DFT results

Ti3Hf2C2N3 in R3m, neutral carbon monovacancy (next to 3 Hf and 3 Ti), supercell size: 40 atoms
functional: GGA-PBE
D(E) averaged from about 0.4 eV below to about 0.4 eV above EF: 0.346 states/eV per atom

TiSSe, 2D sheet
functional: GGA-PBE
D(E) averaged from about 0.4 eV below to about 0.4 eV above EF: 0.240 states/eV per atom

Co4HfZrSiGe3 in Amm2
functional: GGA-PBE
D(E) averaged from about 0.4 eV below to about 0.4 eV above EF: 0.721 states/eV per atom
energy of mixing ΔE_mix (reference states: Co4HfZrSi4 and Co4HfZrGe4, both in space group Cmmm): 0.127 meV/atom

SnGe3 in P3m1
functional: LAK
D(E) averaged from about 0.4 eV below to about 0.4 eV above EF: 0.057 states/eV per atom

Co2Cu3 in R-3m, nickel replacing cobalt, dopant: Ni, 12.5%
functional: GGA-PBE
D(E) averaged from about 0.4 eV below to about 0.4 eV above EF: 0.877 states/eV per atom
DOS spin polarization near EF: -57.57 %
total spin magnetic moment of the cell: 11.34 μ_B
maximum atom-resolved spin moment: 1.653 μ_B

body-centered cubic elemental potassium
functional: GGA-PBE
D(E) averaged from about 0.4 eV below to about 0.4 eV above EF: 0.794 states/eV per atom

BiSb3Te6 in Cm, neutral Te vacancy (site 2 of 6), 30-atom cell
functional: revPBE
D(E) averaged from about 0.4 eV below to about 0.4 eV above EF: 0.152 states/eV per atom

Sr2TiNbO6 in P4/mmm
functional: rSCAN
D(E) averaged from about 0.4 eV below to about 0.4 eV above EF: 0.217 states/eV per atom

CaCuP in P6_3/mmc
functional: GGA-PBE
D(E) averaged from about 0.4 eV below to about 0.4 eV above EF: 0.118 states/eV per atom

Mo3Al5 in Pmmm
functional: GGA-PBE
D(E) averaged from about 0.4 eV below to about 0.4 eV above EF: 0.632 states/eV per atom

Fe2Ni in Immm
functional: GGA-PBEsol
D(E) averaged from about 0.4 eV below to about 0.4 eV above EF: 0.996 states/eV per atom
DOS spin polarization near EF: -39.76 %
maximum atom-resolved spin moment: 2.571 μ_B

TiW2CN2 in P-6m2, neutral nitrogen-on-carbon antisite defect, supercell size: 24 atoms
functional: GGA-PBEsol
D(E) averaged from about 0.4 eV below to about 0.4 eV above EF: 0.204 states/eV per atom

Cd3Zn2O5 in R-3m
functional: r2SCAN meta-GGA
D(E) averaged from about 0.4 eV below to about 0.4 eV above EF: 0.009 states/eV per atom

nickel disilicide (NiSi2) in R-3m, antimony replacing silicon, 12.5% Sb doping, -2% biaxial strain in the (111) plane
functional: DFT-LDA
D(E) averaged from about 0.4 eV below to about 0.4 eV above EF: 0.338 states/eV per atom

1T-niobium(IV) sulfide, neutral interstitial hydrogen, 27-atom supercell at +1% (0001) epitaxial strain
functional: GGA-PBEsol
D(E) averaged from about 0.4 eV below to about 0.4 eV above EF: 0.367 states/eV per atom

Mg3CdCu8 in P-4m2, neutral copper-on-magnesium antisite defect (next to 12 Cu and 4 Mg), supercell size: 24 atoms
functional: GGA-PBEsol
D(E) averaged from about 0.4 eV below to about 0.4 eV above EF: 0.368 states/eV per atom